Relaxed structures from a DFT study of Mn on Mg's site in Mg3CdTe4 (P-43m)

They can include metastable forms and reference structures, such as a clean host or a free molecule. Learned potentials proposed many of the starting structures, and made any amorphous part.

A periodic cell (Cd6Mg17MnTe24, charge +3, atomic moments summing to 2.5 μB), relaxed in r2SCAN+rVV10:
48
Lattice="6.4584 -6.4584 6.4584 6.4584 -6.4584 -6.4584 6.4584 12.9167 0" pbc="T T T"
Te 8.076 1.639 -4.768
Te 11.299 4.813 -4.765
Te 8.011 -4.744 -4.725
Mg 9.743 0.001 -3.289
Mg 9.641 6.456 -3.278
Mg 9.71 -6.486 -3.192
Mn 6.455 -3.222 -3.213
Mg 12.948 3.176 -3.226
Te 4.893 -4.75 -1.725
Te 8.032 -1.709 -1.728
Te 8.12 -8.12 -1.633
Te 11.309 -4.872 -1.621
Te 14.577 -1.653 -1.625
Te 11.289 1.598 -1.645
Te 4.803 1.655 -1.627
Te 8.096 4.843 -1.647
Mg 9.691 3.223 -0.06
Cd 6.529 -6.508 0.011
Cd 13.026 -6.438 -0.008
Mg 9.731 -3.276 -0.008
Mg 3.196 -3.185 -0.008
Mg 16.147 -3.236 0.034
Cd 6.396 0.039 0.011
Cd 12.937 -0.015 -0.025
Cd 19.27 -0.032 -0.006
Mg 16.139 3.17 0.016
Mg 3.24 3.278 0.017
Cd 6.455 6.458 -0.024
Te 8.108 -4.828 1.61
Te 4.816 -1.635 1.613
Te 11.268 -1.627 1.601
Te 8.128 1.597 1.58
Te 11.254 4.853 1.577
Te 8.114 8.081 1.597
Te 11.354 -8.166 1.725
Te 14.504 1.663 1.66
Te 4.875 4.786 1.655
Mg 6.462 -3.233 3.207
Mg 12.889 -3.186 3.234
Mg 9.708 0.002 3.225
Mg 6.516 3.177 3.233
Mg 12.853 3.271 3.236
Mg 9.673 6.451 3.219
Mg 9.669 -6.434 3.272
Te 8.067 -8.055 4.837
Te 4.827 -4.813 4.817
Te 8.097 -1.655 4.819
Te 11.266 1.638 4.842

A periodic cell (Cd6Mg17MnTe24, charge +3, atomic moments summing to 3.7 μB), relaxed in r2SCAN+rVV10 with forces of up to 0.11 eV/Å left:
48
Lattice="6.4584 -6.4584 6.4584 6.4584 -6.4584 -6.4584 6.4584 12.9167 0" pbc="T T T"
Te 8.081 1.637 -4.759
Te 11.296 4.82 -4.761
Te 8.081 -4.761 -4.702
Mn 6.459 -3.24 -3.275
Mg 9.734 -0.033 -3.289
Mg 9.654 6.483 -3.279
Mg 9.757 -6.501 -3.207
Mg 12.941 3.166 -3.225
Te 4.886 -4.705 -1.732
Te 8.026 -1.75 -1.748
Te 8.107 4.864 -1.65
Te 11.287 -11.253 -1.608
Te 8.128 -8.113 -1.638
Te 11.347 -4.899 -1.596
Te 14.585 -1.651 -1.636
Te 11.27 1.586 -1.644
Te 4.8 1.654 -1.642
Cd 6.518 -6.465 -0.055
Cd 6.404 -0.007 -0.056
Cd 13.018 -6.491 0.045
Mg 9.724 -3.294 -0.041
Mg 3.191 -3.169 -0.024
Mg 16.151 -3.24 0.037
Cd 12.944 -0.028 -0.016
Cd 19.283 0.013 0.041
Mg 9.687 3.223 -0.038
Mg 16.122 3.177 0.03
Mg 3.267 3.271 0.022
Cd 6.459 6.474 -0.013
Te 8.082 -4.812 1.602
Te 4.841 -1.649 1.609
Te 11.233 -1.63 1.587
Te 8.104 1.572 1.563
Te 4.896 4.791 1.65
Te 11.272 4.886 1.559
Te 8.134 8.087 1.603
Te 14.481 1.659 1.655
Te 11.297 -8.156 1.775
Mg 6.461 -3.233 3.233
Mg 12.896 -3.168 3.226
Mg 9.671 -0.014 3.24
Mg 6.526 3.168 3.232
Mg 12.848 3.279 3.233
Mg 9.708 6.467 3.24
Mg 9.619 -6.417 3.264
Te 8.096 -1.672 4.847
Te 11.258 1.635 4.826
Te 14.489 4.884 4.86

A periodic cell (Cd6Mg17MnTe24, charge +1, atomic moments summing to 3.8 μB), relaxed in r2SCAN+rVV10:
48
Lattice="6.4584 -6.4584 6.4584 6.4584 -6.4584 -6.4584 6.4584 12.9167 0" pbc="T T T"
Cd 12.861 6.463 -6.402
Te 11.336 -1.644 -4.794
Te 8.097 1.659 -4.794
Te 11.283 4.793 -4.792
Te 8.076 -4.832 -4.689
Mg 9.759 0.044 -3.269
Mg 9.621 6.411 -3.271
Mg 9.762 -6.536 -3.205
Mn 6.468 -3.234 -3.232
Mg 12.963 3.205 -3.231
Te 4.843 -4.809 -1.766
Te 8.074 -1.645 -1.766
Te 11.29 -11.257 -1.598
Te 8.145 -8.127 -1.608
Te 11.334 -4.89 -1.621
Te 14.577 -1.636 -1.649
Te 11.31 1.64 -1.629
Te 4.775 1.669 -1.607
Te 8.071 4.81 -1.637
Cd 6.477 -6.465 -0.065
Mg 9.693 -3.267 -0.075
Mg 3.222 -3.202 -0.07
Cd 6.442 0.003 -0.062
Mg 16.152 -3.236 -0.009
Cd 12.925 -0.024 -0.014
Mg 9.688 3.225 -0.017
Cd 6.462 6.468 -0.01
Cd 12.983 -6.478 0.059
Mg 16.157 3.195 0.085
Mg 3.225 3.257 0.086
Te 8.067 -4.803 1.578
Te 4.85 -1.662 1.575
Te 11.244 -1.657 1.58
Te 8.113 1.579 1.591
Te 11.265 4.877 1.585
Te 8.132 8.104 1.589
Te 14.5 1.639 1.66
Te 11.305 -8.094 1.781
Mg 6.459 -3.23 3.231
Mg 12.873 -3.213 3.223
Mg 9.689 -0.037 3.229
Mg 6.514 3.182 3.229
Mg 12.863 3.27 3.223
Mg 9.695 6.489 3.232
Mg 9.615 -6.386 3.264
Te 8.043 -8.043 4.838
Te 11.27 1.623 4.812
Te 8.094 -1.666 4.858

A periodic cell (Cd6Mg17MnTe24, charge -1, atomic moments summing to 3.8 μB), relaxed in r2SCAN+rVV10:
48
Lattice="6.4584 -6.4584 6.4584 6.4584 -6.4584 -6.4584 6.4584 12.9167 0" pbc="T T T"
Te 8.08 -4.772 -4.763
Te 11.29 -1.628 -4.832
Te 8.082 1.634 -4.825
Te 11.298 4.82 -4.823
Mg 9.681 -6.455 -3.238
Mn 6.462 -3.229 -3.243
Mg 12.911 -3.233 -3.23
Mg 9.667 -0.014 -3.231
Mg 12.933 3.224 -3.229
Mg 9.715 6.47 -3.228
Te 4.857 -4.765 -1.712
Te 8.075 -1.695 -1.706
Te 8.104 -8.103 -1.63
Te 11.281 -4.819 -1.637
Te 14.558 -1.643 -1.636
Te 4.816 1.632 -1.626
Te 11.277 1.625 -1.641
Te 8.106 4.82 -1.647
Te 8.094 11.268 -1.64
Cd 12.876 6.492 -0.05
Mg 9.709 -9.679 0.016
Cd 12.86 -6.499 0.032
Mg 3.265 -3.238 -0.03
Mg 9.657 -3.229 -0.023
Mg 16.15 -3.233 0.015
Cd 0.063 0.032 0.032
Cd 6.503 -0.045 -0.047
Cd 12.911 -0.01 -0.002
Mg 3.212 3.216 0.014
Mg 9.689 3.225 0.008
Cd 6.478 6.457 -0.004
Te 8.091 -4.833 1.633
Te 4.828 -1.634 1.633
Te 11.265 -1.64 1.628
Te 8.089 1.636 1.64
Te 14.547 1.624 1.629
Te 11.285 4.817 1.64
Te 8.116 8.092 1.626
Te 11.3 -8.15 1.695
Mg 9.696 -6.47 3.22
Mg 6.461 -3.233 3.227
Mg 12.902 -3.236 3.23
Mg 9.676 -0.006 3.234
Mg 12.92 3.226 3.226
Mg 9.704 6.46 3.237
Te 4.835 -4.826 4.833
Te 8.088 -1.636 4.829
Te 11.282 1.63 4.825

A periodic cell (Cd6Mg17MnTe24, charge -3, atomic moments summing to 2.9 μB), relaxed in r2SCAN+rVV10:
48
Lattice="6.4584 -6.4584 6.4584 6.4584 -6.4584 -6.4584 6.4584 12.9167 0" pbc="T T T"
Te 11.267 -1.64 -4.805
Te 8.076 1.631 -4.828
Te 11.31 4.823 -4.826
Te 8.073 -4.714 -4.732
Mg 9.683 -6.43 -3.275
Mn 6.463 -3.232 -3.198
Mg 12.919 -3.208 -3.229
Mg 9.654 -0.001 -3.221
Mg 6.446 3.206 -3.224
Mg 12.937 3.248 -3.221
Mg 9.729 6.455 -3.226
Te 8.159 -8.115 -1.652
Te 11.247 -4.761 -1.684
Te 4.84 -4.749 -1.722
Te 8.089 -1.713 -1.716
Te 11.275 1.65 -1.651
Te 4.769 1.651 -1.653
Te 8.115 4.799 -1.657
Te 14.572 -1.655 -1.63
Cd 6.547 0.004 -0.079
Cd 12.828 6.436 -0.087
Mg 9.729 -9.697 0.015
Cd 12.769 -6.496 0.024
Mg 3.273 -3.244 -0.017
Mg 9.647 -3.225 -0.013
Mg 16.153 -3.233 0.034
Cd 0.149 0.024 0.014
Cd 12.906 -0.019 0.011
Mg 3.193 3.231 0.012
Mg 9.694 3.227 0.01
Cd 6.47 6.451 0.011
Te 8.071 -4.845 1.61
Te 4.838 -1.619 1.611
Te 14.561 1.628 1.644
Te 11.302 -8.216 1.734
Te 11.241 -1.651 1.669
Te 8.112 1.672 1.672
Te 11.267 4.783 1.678
Te 8.131 8.104 1.663
Mg 9.697 -6.484 3.178
Mg 6.459 -3.229 3.206
Mg 12.918 3.201 3.229
Mg 9.666 0.006 3.258
Mg 9.711 6.451 3.258
Te 4.847 -4.824 4.819
Te 8.073 -1.635 4.821
Te 11.271 1.645 4.827
Te 14.597 4.758 4.767

A periodic cell (Cd6Mg17MnTe24, charge -3, atomic moments summing to 3.8 μB), relaxed in r2SCAN+rVV10:
48
Lattice="6.4584 -6.4584 6.4584 6.4584 -6.4584 -6.4584 6.4584 12.9167 0" pbc="T T T"
Te 11.276 -1.642 -4.817
Te 8.075 1.643 -4.826
Te 11.301 4.818 -4.825
Te 8.105 -4.708 -4.725
Mg 9.681 -6.432 -3.251
Mn 6.462 -3.236 -3.213
Mg 12.916 -3.214 -3.229
Mg 9.66 -0.006 -3.239
Mg 12.935 3.239 -3.23
Mg 9.719 6.468 -3.239
Te 4.84 -4.761 -1.726
Te 11.273 -4.782 -1.67
Te 8.092 -1.709 -1.735
Te 11.271 1.644 -1.662
Te 8.113 4.802 -1.673
Te 8.132 -8.114 -1.648
Te 14.573 -1.654 -1.647
Te 4.795 1.643 -1.639
Cd 6.535 -0.043 -0.053
Cd 12.854 6.476 -0.055
Mg 9.718 -9.691 0.012
Cd 12.786 -6.522 0.046
Mg 3.268 -3.243 -0.034
Mg 9.652 -3.224 -0.03
Mg 16.151 -3.233 0.027
Cd 0.142 0.047 0.041
Cd 12.909 -0.021 0.01
Mg 3.203 3.232 0.003
Mg 9.69 3.226 0.006
Cd 6.484 6.451 0.011
Te 8.099 -4.822 1.634
Te 4.811 -1.64 1.635
Te 14.555 1.638 1.64
Te 11.273 -8.213 1.746
Te 11.234 -1.654 1.659
Te 8.101 1.672 1.66
Te 11.273 4.785 1.665
Te 8.135 8.109 1.653
Mg 9.693 -6.484 3.209
Mg 6.459 -3.228 3.213
Mg 12.895 -3.245 3.229
Mg 9.665 0.01 3.243
Mg 12.916 3.204 3.228
Mg 9.715 6.454 3.245
Te 4.844 -4.823 4.819
Te 8.082 -1.632 4.809
Te 11.277 1.637 4.826
Te 14.565 4.768 4.781

A periodic cell (Cd6Mg17MnTe24, charge -2, atomic moments summing to 3.3 μB), relaxed in r2SCAN+rVV10:
48
Lattice="6.4584 -6.4584 6.4584 6.4584 -6.4584 -6.4584 6.4584 12.9167 0" pbc="T T T"
Te 11.29 -1.633 -4.828
Te 8.079 1.633 -4.824
Te 11.298 4.824 -4.823
Te 8.093 -4.734 -4.738
Mg 9.675 -6.441 -3.244
Mn 6.461 -3.239 -3.223
Mg 9.66 -0.018 -3.234
Mg 12.929 3.237 -3.228
Mg 9.716 6.471 -3.232
Te 4.842 -4.76 -1.717
Te 11.278 -4.798 -1.663
Te 8.086 -1.714 -1.721
Te 8.105 4.813 -1.655
Te 8.11 -8.104 -1.634
Te 14.565 -1.647 -1.639
Te 4.812 1.632 -1.626
Te 11.271 1.633 -1.648
Mg 9.711 -9.682 0.013
Cd 12.814 -6.52 0.035
Mg 3.259 -3.237 -0.034
Mg 9.663 -3.23 -0.031
Mg 16.149 -3.232 0.029
Cd 6.531 -0.057 -0.045
Cd 12.916 -0.008 -0.003
Cd 0.109 0.052 0.031
Mg 3.211 3.22 0.008
Mg 9.689 3.227 0.012
Cd 6.474 6.453 -0.001
Cd 12.864 6.502 -0.045
Te 8.108 -4.824 1.642
Te 4.812 -1.638 1.637
Te 11.263 -1.642 1.633
Te 14.547 1.629 1.633
Te 8.113 8.097 1.633
Te 11.289 -8.194 1.727
Te 8.098 1.654 1.653
Te 11.278 4.805 1.651
Mg 9.704 -6.484 3.217
Mg 6.461 -3.228 3.219
Mg 12.899 -3.246 3.23
Mg 9.676 -0.001 3.234
Mg 6.458 3.235 3.228
Mg 12.915 3.216 3.225
Mg 9.704 6.459 3.236
Te 4.83 -4.82 4.817
Te 8.095 -1.637 4.816
Te 11.278 1.634 4.829
Te 14.556 4.788 4.793

A periodic cell (Cd6Mg17MnTe24, atomic moments summing to 4.5 μB), relaxed in r2SCAN+rVV10:
48
Lattice="6.4584 -6.4584 6.4584 6.4584 -6.4584 -6.4584 6.4584 12.9167 0" pbc="T T T"
Cd 6.461 -6.453 -6.453
Te 8.071 -4.804 -4.8
Te 11.295 -1.64 -4.822
Te 8.09 1.633 -4.821
Te 11.29 4.822 -4.819
Mg 9.681 -6.455 -3.225
Mn 6.464 -3.228 -3.231
Mg 9.683 -0.014 -3.236
Mg 12.924 3.217 -3.232
Mg 9.698 6.465 -3.232
Te 4.853 -4.801 -1.659
Te 8.071 -1.659 -1.656
Te 11.288 -4.835 -1.628
Te 14.563 -1.644 -1.639
Te 4.817 1.638 -1.628
Te 11.282 1.62 -1.64
Te 8.102 4.824 -1.643
Te 14.559 4.812 -1.632
Mg 9.697 -9.694 0.012
Cd 6.463 -6.458 -0.017
Cd 12.921 -6.471 0.005
Mg 3.238 -3.227 -0.011
Mg 9.681 -3.237 -0.009
Mg 16.151 -3.234 0.007
Cd 6.454 -0.013 -0.013
Cd 12.925 -0.008 -0.008
Mg 3.224 3.231 0.012
Mg 9.69 3.223 -0.008
Cd 6.463 6.453 -0.008
Te 8.095 -4.834 1.632
Te 4.818 -1.631 1.636
Te 11.28 -1.638 1.622
Te 8.096 1.62 1.62
Te 14.546 1.631 1.636
Te 11.281 4.828 1.621
Te 8.101 8.089 1.621
Te 11.307 -8.114 1.659
Mg 9.694 -6.465 3.231
Mg 6.461 -3.23 3.225
Mg 12.911 -3.228 3.228
Mg 9.692 -0.005 3.222
Mg 6.469 3.214 3.228
Mg 12.91 3.234 3.226
Mg 9.691 6.458 3.224
Te 8.088 -8.09 4.826
Te 4.827 -4.825 4.823
Te 8.099 -1.637 4.821
Te 11.281 1.63 4.822

A periodic cell (Cd6Mg17MnTe24, charge +2, atomic moments summing to 3.2 μB), relaxed in r2SCAN+rVV10:
48
Lattice="6.4584 -6.4584 6.4584 6.4584 -6.4584 -6.4584 6.4584 12.9167 0" pbc="T T T"
Te 8.095 1.63 -4.768
Te 11.287 4.826 -4.767
Te 8.078 -4.768 -4.701
Mn 6.462 -3.238 -3.263
Mg 9.758 -0.015 -3.29
Mg 9.625 6.47 -3.285
Mg 9.756 -6.51 -3.194
Mg 12.936 3.184 -3.228
Te 4.865 -4.713 -1.733
Te 8.05 -1.744 -1.741
Te 11.276 -11.249 -1.615
Te 8.114 -8.105 -1.638
Te 11.345 -4.902 -1.602
Te 14.58 -1.656 -1.635
Te 4.808 1.648 -1.639
Te 11.286 1.598 -1.642
Te 8.101 4.846 -1.647
Cd 6.502 -6.461 -0.044
Cd 13.019 -6.489 0.042
Mg 9.743 -3.297 -0.016
Mg 3.171 -3.169 -0.013
Mg 16.153 -3.237 0.022
Cd 6.418 -0.009 -0.049
Cd 12.934 -0.024 -0.017
Cd 19.281 0.019 0.038
Mg 9.69 3.222 -0.043
Mg 16.109 3.19 0.029
Mg 3.274 3.262 0.025
Cd 6.459 6.464 -0.014
Te 8.078 -4.815 1.599
Te 4.837 -1.646 1.596
Te 11.26 -1.639 1.597
Te 8.117 1.571 1.568
Te 11.259 4.881 1.566
Te 8.115 8.092 1.604
Te 14.486 1.667 1.652
Te 4.894 4.783 1.653
Te 11.3 -8.151 1.769
Mg 6.459 -3.228 3.225
Mg 12.899 -3.189 3.226
Mg 9.7 -0.011 3.229
Mg 6.525 3.162 3.234
Mg 12.849 3.285 3.231
Mg 9.682 6.466 3.23
Mg 9.62 -6.411 3.273
Te 8.107 -1.671 4.841
Te 11.269 1.637 4.828
Te 8.029 -8.028 4.854

A periodic cell (Cd12Mg35MnTe48, charge +1, atomic moments summing to 3.8 μB), relaxed in r2SCAN+rVV10:
96
Lattice="6.4584 12.9167 6.4584 6.4584 6.4584 -12.9167 -6.4584 12.9167 -6.4584" pbc="T T T"
Te 1.605 21.009 -17.665
Mg 3.23 12.911 -16.137
Mg 3.248 19.347 -16.094
Te 4.823 14.537 -14.53
Te 1.623 17.71 -14.537
Cd 6.447 6.464 -12.891
Mg 3.231 9.702 -12.884
Cd -0.008 12.918 -12.911
Cd 6.462 12.922 -12.885
Mg 3.23 16.139 -12.893
Cd -0.006 19.38 -12.934
Mg 3.226 22.61 -12.936
Te 1.617 14.551 -11.265
Te -1.654 17.755 -11.294
Te 4.821 17.752 -11.28
Te 1.614 21.023 -11.31
Te 4.819 24.196 -11.293
Te 8.094 27.456 -11.274
Te 4.85 11.266 -11.215
Mn 6.459 9.687 -9.68
Mg -3.236 12.923 -9.685
Mg 3.209 12.944 -9.651
Mg -0.023 16.163 -9.679
Mg 6.46 16.173 -9.684
Mg 3.216 19.396 -9.706
Mg 9.7 19.397 -9.666
Mg 6.46 22.613 -9.684
Mg 3.227 25.824 -9.691
Mg 6.453 29.04 -9.684
Te 4.847 8.096 -8.158
Te 1.616 11.281 -8.087
Te 8.071 11.262 -8.149
Te -1.657 14.552 -8.069
Te 4.824 14.577 -8.087
Te 1.632 17.751 -8.1
Te 8.097 17.754 -8.089
Te 4.811 21.019 -8.102
Te 11.294 21.032 -8.058
Te 1.625 24.198 -8.096
Te 8.097 24.201 -8.073
Te 4.814 27.456 -8.092
Mg 3.235 9.685 -6.481
Cd 6.453 12.919 -6.481
Mg 9.681 16.14 -6.473
Cd 0.005 19.39 -6.462
Cd 6.446 19.389 -6.474
Mg 3.221 22.61 -6.461
Mg -3.233 9.679 -6.444
Cd -0.008 12.923 -6.44
Mg -3.246 16.149 -6.42
Mg 3.224 16.17 -6.449
Te 4.838 11.266 -4.853
Te 1.65 8.077 -4.838
Te -1.633 11.27 -4.81
Te 8.097 14.531 -4.843
Te 1.642 14.551 -4.827
Te -1.62 17.74 -4.822
Te 11.28 17.714 -4.826
Te 4.83 17.755 -4.824
Te 1.632 21.017 -4.816
Te 8.072 21.015 -4.827
Te 4.812 24.202 -4.82
Mg 9.661 19.355 -3.269
Mg 0 3.23 -3.222
Mg 3.22 6.452 -3.205
Mg 0.015 9.671 -3.219
Mg 6.457 9.687 -3.232
Mg 3.242 12.909 -3.246
Mg 0.013 16.146 -3.223
Mg 6.452 16.133 -3.247
Mg 3.225 19.379 -3.226
Mg 0.003 22.623 -3.221
Mg 6.439 22.606 -3.228
Te 1.617 4.812 -1.602
Te 4.82 8.098 -1.633
Te 1.639 11.289 -1.64
Te 4.824 14.544 -1.642
Te -1.62 14.551 -1.628
Te 1.641 17.738 -1.631
Te 8.088 17.732 -1.643
Te -1.627 21.008 -1.639
Te 4.818 21.008 -1.629
Te 1.638 24.215 -1.607
Mg 3.24 9.709 -0.001
Cd 0.017 12.925 0.015
Cd 6.46 12.922 -0.002
Mg 3.237 16.144 0.001
Mg 9.681 16.138 -0.005
Cd 0.003 19.374 0
Cd 6.452 19.368 -0.002
Te 1.637 8.119 1.636
Te 4.827 11.299 1.646
Te 1.647 14.561 1.649
Te 8.088 14.554 1.639
Te 4.827 17.738 1.642
Mg 3.246 6.484 3.203

A periodic cell (Cd12Mg35MnTe48, atomic moments summing to 4.5 μB), relaxed in r2SCAN+rVV10:
96
Lattice="6.4584 12.9167 6.4584 6.4584 6.4584 -12.9167 -6.4584 12.9167 -6.4584" pbc="T T T"
Te 1.61 21.033 -17.713
Mg 3.23 12.917 -16.143
Mg -0.001 16.145 -16.145
Mg 3.22 19.383 -16.146
Te 1.636 17.739 -14.551
Te 4.819 21.013 -14.551
Te 4.818 27.465 -14.552
Te 4.826 14.551 -14.547
Cd 6.461 6.466 -12.908
Mg 3.239 9.692 -12.906
Cd 0.002 12.915 -12.916
Cd 6.458 12.91 -12.91
Mg 3.229 16.145 -12.915
Cd -0.001 19.381 -12.924
Mg 3.219 22.607 -12.922
Te 4.847 11.263 -11.258
Te 1.638 14.549 -11.277
Te 8.092 14.55 -11.278
Te -1.633 17.744 -11.283
Te 4.822 17.742 -11.281
Te 1.633 21.011 -11.282
Te 4.818 24.196 -11.284
Mg 3.239 6.468 -9.684
Mg 0 9.689 -9.686
Mn 6.459 9.691 -9.687
Mg -3.231 12.919 -9.683
Mg 3.237 12.91 -9.688
Mg 9.677 12.908 -9.681
Mg -0.002 16.145 -9.687
Mg 6.458 16.148 -9.687
Mg 3.228 19.377 -9.686
Mg 9.688 19.378 -9.685
Mg 6.458 22.607 -9.687
Mg 3.228 25.833 -9.688
Te 4.848 8.117 -8.114
Te 1.638 11.28 -8.093
Te 8.067 11.258 -8.112
Te -1.64 14.556 -8.087
Te 4.823 14.552 -8.092
Te 1.635 17.738 -8.093
Te 8.095 17.74 -8.092
Te 4.823 21.012 -8.091
Te 11.283 21.014 -8.089
Te 1.636 24.197 -8.093
Te 8.098 24.194 -8.089
Te 4.823 27.468 -8.091
Mg 3.23 3.231 -6.458
Cd 0.003 6.459 -6.46
Mg -3.231 9.69 -6.455
Mg 3.238 9.684 -6.465
Cd -0.001 12.916 -6.459
Cd 6.459 12.91 -6.464
Mg 3.23 16.146 -6.457
Mg 9.688 16.146 -6.456
Cd -0.002 19.373 -6.456
Cd 6.461 19.377 -6.457
Mg 3.228 22.605 -6.455
Mg -3.24 16.143 -6.447
Te 1.639 8.097 -4.826
Te -1.639 11.286 -4.819
Te 4.823 11.281 -4.824
Te 8.091 14.549 -4.825
Te 1.635 14.552 -4.823
Te -1.64 17.74 -4.82
Te 4.824 17.742 -4.822
Te 11.282 17.742 -4.821
Te 1.633 21.011 -4.821
Te 8.097 21.013 -4.82
Te 4.822 24.201 -4.82
Mg 0 3.23 -3.229
Mg 3.229 6.459 -3.229
Mg -0.001 9.687 -3.23
Mg 6.457 9.687 -3.228
Mg 3.23 12.917 -3.229
Mg -0.001 16.146 -3.229
Mg 6.461 16.147 -3.229
Mg 3.229 19.376 -3.228
Mg -0.003 22.604 -3.225
Te 1.636 4.822 -1.633
Te 4.822 8.094 -1.632
Te 1.635 11.28 -1.635
Te 4.824 14.554 -1.635
Te 1.636 17.738 -1.635
Te 8.099 17.743 -1.638
Te 4.822 21.013 -1.632
Te 1.632 24.2 -1.63
Mg 3.227 9.687 0.004
Cd -0.001 12.918 -0.001
Cd 6.459 12.916 0
Mg 3.23 16.146 0.002
Cd -0.002 19.373 -0.001
Te 4.822 11.283 1.638
Te 1.635 14.553 1.636
Te 8.094 14.553 1.636
Te 4.824 17.742 1.635
Te 1.635 21.008 1.637

A periodic cell (Cd6Mg17MnTe24, charge +1, net moment 4 μB), relaxed in HSE06:
48
Lattice="6.4584 -6.4584 6.4584 6.4584 -6.4584 -6.4584 6.4584 12.9167 0" pbc="T T T"
Cd 12.862 6.456 -6.41
Te 11.333 -1.641 -4.797
Te 8.096 1.656 -4.795
Te 11.284 4.795 -4.795
Te 8.092 -4.844 -4.717
Mg 9.76 0.046 -3.265
Mg 9.622 6.407 -3.267
Mg 9.762 -6.536 -3.21
Mn 6.466 -3.235 -3.232
Mg 12.961 3.208 -3.231
Te 4.824 -4.822 -1.74
Te 8.087 -1.631 -1.739
Te 11.29 -11.259 -1.599
Te 8.143 -8.123 -1.61
Te 11.327 -4.884 -1.622
Te 14.574 -1.634 -1.646
Te 11.313 1.643 -1.629
Te 4.782 1.663 -1.61
Te 8.067 4.807 -1.635
Cd 6.48 -6.472 -0.056
Mg 9.698 -3.264 -0.064
Mg 3.218 -3.201 -0.06
Cd 6.442 0.008 -0.053
Cd 12.985 -6.47 0.05
Mg 16.151 -3.235 -0.01
Cd 12.922 -0.023 -0.014
Mg 9.688 3.225 -0.018
Cd 6.463 6.468 -0.01
Mg 16.15 3.19 0.076
Mg 3.232 3.258 0.076
Te 8.068 -4.804 1.578
Te 4.854 -1.663 1.579
Te 11.249 -1.653 1.588
Te 8.11 1.586 1.595
Te 11.267 4.869 1.59
Te 8.128 8.105 1.594
Te 14.505 1.632 1.657
Te 11.286 -8.078 1.752
Mg 6.46 -3.231 3.231
Mg 12.875 -3.215 3.223
Mg 9.687 -0.033 3.229
Mg 6.51 3.189 3.229
Mg 12.867 3.261 3.222
Mg 9.695 6.487 3.232
Mg 9.615 -6.386 3.263
Te 11.27 1.623 4.812
Te 14.505 4.868 4.832
Te 8.094 -1.666 4.856

A periodic cell (Cd6Mg17MnTe24, net moment 5 μB), relaxed in HSE06:
48
Lattice="6.4584 -6.4584 6.4584 6.4584 -6.4584 -6.4584 6.4584 12.9167 0" pbc="T T T"
Cd 6.461 -6.453 -6.453
Te 8.071 -4.804 -4.8
Te 11.295 -1.64 -4.822
Te 8.09 1.633 -4.821
Te 11.29 4.822 -4.819
Mg 9.681 -6.455 -3.225
Mn 6.464 -3.228 -3.231
Mg 9.683 -0.014 -3.236
Mg 12.924 3.217 -3.232
Mg 9.698 6.465 -3.232
Te 4.853 -4.801 -1.659
Te 8.071 -1.659 -1.656
Te 11.288 -4.835 -1.628
Te 14.563 -1.644 -1.639
Te 4.817 1.638 -1.628
Te 11.282 1.62 -1.64
Te 8.102 4.824 -1.643
Te 14.559 4.812 -1.632
Mg 9.697 -9.694 0.012
Cd 6.463 -6.458 -0.017
Cd 12.921 -6.471 0.005
Mg 3.238 -3.227 -0.011
Mg 9.681 -3.237 -0.009
Mg 16.151 -3.234 0.007
Cd 6.454 -0.013 -0.013
Cd 12.925 -0.008 -0.008
Mg 3.224 3.231 0.012
Mg 9.69 3.223 -0.008
Cd 6.463 6.453 -0.008
Te 8.095 -4.834 1.632
Te 4.818 -1.631 1.636
Te 11.28 -1.638 1.622
Te 8.096 1.62 1.62
Te 14.546 1.631 1.636
Te 11.281 4.828 1.621
Te 8.101 8.089 1.621
Te 11.307 -8.114 1.659
Mg 9.694 -6.465 3.231
Mg 6.461 -3.23 3.225
Mg 12.911 -3.228 3.228
Mg 9.692 -0.005 3.222
Mg 6.469 3.214 3.228
Mg 12.91 3.234 3.226
Mg 9.691 6.458 3.224
Te 8.088 -8.09 4.826
Te 4.827 -4.825 4.823
Te 8.099 -1.637 4.821
Te 11.281 1.63 4.822

A periodic cell (Cd6Mg17MnTe24, charge +3, net moment 2 μB), relaxed in HSE06:
48
Lattice="6.4584 -6.4584 6.4584 6.4584 -6.4584 -6.4584 6.4584 12.9167 0" pbc="T T T"
Te 8.084 1.638 -4.774
Te 11.292 4.815 -4.77
Te 8.068 -4.763 -4.743
Mg 9.757 0.018 -3.286
Mg 9.627 6.438 -3.276
Mg 9.727 -6.496 -3.19
Mn 6.455 -3.227 -3.216
Mg 12.941 3.185 -3.228
Te 4.838 -4.765 -1.71
Te 8.084 -1.694 -1.716
Te 11.318 -4.875 -1.613
Te 14.576 -1.651 -1.622
Te 4.812 1.649 -1.635
Te 11.3 1.607 -1.635
Te 8.085 4.837 -1.637
Te 14.567 4.804 -1.639
Mg 9.692 3.224 -0.059
Cd 6.528 -6.505 0.006
Cd 13.034 -6.443 -0.005
Mg 9.743 -3.275 0
Mg 16.149 -3.236 0.028
Cd 6.395 0.035 0.007
Cd 12.931 -0.019 -0.03
Cd 19.263 -0.03 -0.004
Mg 16.123 3.169 0.002
Mg 3.257 3.279 0.003
Cd 6.459 6.462 -0.029
Mg 9.64 9.729 0.001
Te 8.098 -4.819 1.606
Te 4.823 -1.646 1.611
Te 11.276 -1.623 1.615
Te 8.13 1.594 1.576
Te 11.254 4.858 1.574
Te 8.104 8.077 1.613
Te 11.298 -8.15 1.71
Te 14.498 1.657 1.66
Te 4.882 4.794 1.658
Mg 6.461 -3.234 3.212
Mg 12.896 -3.194 3.232
Mg 9.709 0.008 3.227
Mg 6.517 3.176 3.233
Mg 12.853 3.273 3.234
Mg 9.674 6.445 3.219
Mg 9.651 -6.425 3.273
Te 8.058 -8.051 4.843
Te 4.82 -4.814 4.817
Te 8.102 -1.656 4.815
Te 11.27 1.642 4.844
